Simulation summary

reaction GeHF⁺(g) → GeH⁺(g) + F(g) by ωB97M-V//ωB97X-D3(BJ) (remark: not checked against measurements) → energy of dissociation at 0 K 3.22 eV
the gas-phase dissociation SiCpCl2⁻ → SiCpCl⁻ (rearranged) + Cl by ωB97M-V//ωB97X-D3(BJ) (remark: not checked against measurements) → energy of dissociation at 0 K 4.77 eV
bond cleavage in gaseous GeH3(SiH3)⁻ yielding GeH2(SiH3)⁻ and a neutral H atom by ωB97M-V//ωB97X-D3(BJ) (remark: not checked against measurements; the ion is at best metastable) → energy of dissociation at 0 K 1.02 eV
removal of one neutral OH fragment from the free CF3COOH⁻ ion to leave CF3CO⁻, parent molecule: trifluoroacetic acid by ωB97M-V//ωB97X-D3(BJ) (remark: not checked against measurements; the ion is at best metastable) → energy of dissociation at 0 K 3.03 eV
gas-phase dissociation GaMe2(CH2SiMe3)⁺ → GaMe(CH2SiMe3)⁺ + CH3 by ωB97M-V//ωB97X-D3(BJ) (remark: not checked against measurements) → energy of dissociation at 0 K 0.70 eV
the gas-phase dissociation ZnEt(NMe2)⁻ → ZnEt + NMe2⁻ by ωB97M-V//ωB97X-D3(BJ) (remark: not checked against measurements; the ion is at best metastable) → energy of dissociation at 0 K 2.14 eV
unimolecular decomposition of the isolated Ba(OH)2 cation to Ba(OH) + OH⁺ by ωB97M-V//ωB97X-D3(BJ) (remark: not checked against measurements) → energy of dissociation at 0 K 9.46 eV
gas-phase dissociation TeMe(CF3)⁻ → TeMe⁻ + CF3 by ωB97M-V//ωB97X-D3(BJ) (remark: not checked against measurements) → energy of dissociation at 0 K 1.09 eV
the gas-phase dissociation CF3OH⁻ (in loosely held pieces) → CF3⁻ + OH, parent molecule: trifluoromethanol by ωB97M-V//ωB97X-D3(BJ) (remark: not checked against measurements) → energy of dissociation at 0 K 3.67 eV
gas-phase dissociation TiF4(NMe3)⁻ → TiF4⁻ + NMe3 by ωB97M-V//ωB97X-D3(BJ) (remark: not checked against measurements) → energy of dissociation at 0 K 0.49 eV
gas-phase dissociation Mo(iPrCp)2H⁻ → Mo(iPrCp)2⁻ + H by ωB97M-V//ωB97X-D3(BJ) (remark: not checked against measurements) → energy of dissociation at 0 K 2.80 eV
bond cleavage in gaseous AuCl2⁻ yielding AuCl⁻ and a neutral Cl atom by ωB97M-V//ωB97X-D3(BJ) (remark: not checked against measurements) → energy of dissociation at 0 K 4.88 eV
gas-phase dissociation C2F5CN⁻ (much stretched) → C2F5⁻ + CN, parent molecule: pentafluoropropionitrile by ωB97M-V//ωB97X-D3(BJ) (remark: not checked against measurements) → energy of dissociation at 0 K 3.47 eV
gas-phase dissociation SnCl3(NMe2)⁻ → SnCl3⁻ + NMe2 by ωB97M-V//ωB97X-D3(BJ) (remark: not checked against measurements) → energy of dissociation at 0 K 0.38 eV
reaction MoO2Br⁺(g) → MoOBr⁺(g) + O(g) by ωB97M-V//ωB97X-D3(BJ) (remark: not checked against measurements; unsure, as CCSD(T) disagrees) → energy of dissociation at 0 K 4.90 eV
rearranged LaI2(OH)⁺ → LaI(OH) + I⁺ (gas phase) by ωB97M-V//ωB97X-D3(BJ) (remark: not checked against measurements; includes a large, rough spin-orbit shift) → energy of dissociation at 0 K 5.97 eV
gas-phase reaction SnFCl3⁻ → SnCl3 + F⁻ by ωB97M-V//ωB97X-D3(BJ) (remark: not checked against measurements) → energy of dissociation at 0 K 3.75 eV
gas-phase dissociation Ir(dmae)⁻ → Ir⁻ + dmae, dmae: 2-dimethylaminoethoxo by ωB97M-V//ωB97X-D3(BJ) (remark: not checked against measurements; a ground state's spin is unsure) → energy of dissociation at 0 K 2.53 eV
gas-phase decomposition of the GaO(OH)⁻ anion to OH⁻ and neutral GaO by ωB97M-V//ωB97X-D3(BJ) (remark: not checked against measurements) → energy of dissociation at 0 K 3.24 eV
gas-phase dissociation Si(SiMe3)Cl2⁻ → SiCl2 + SiMe3⁻ by ωB97M-V//ωB97X-D3(BJ) (remark: not checked against measurements) → energy of dissociation at 0 K 3.01 eV
gas-phase release of a singly charged bromine cation from SBr2⁺ to form SBr by ωB97M-V//ωB97X-D3(BJ) (remark: not checked against measurements) → energy of dissociation at 0 K 4.56 eV
gas-phase dissociation BH(NMe3)⁺ → BH⁺ + NMe3 by ωB97M-V//ωB97X-D3(BJ) (remark: not checked against measurements) → energy of dissociation at 0 K 5.09 eV
the gas-phase dissociation InCl(NMe2)2⁺ → In(NMe2)2 + Cl⁺ by ωB97M-V//ωB97X-D3(BJ) (remark: not checked against measurements) → energy of dissociation at 0 K 9.52 eV
gas-phase dissociation GaH(OtBu)⁻ → Ga(OtBu) + H⁻ by ωB97M-V//ωB97X-D3(BJ) (remark: not checked against measurements) → energy of dissociation at 0 K 1.80 eV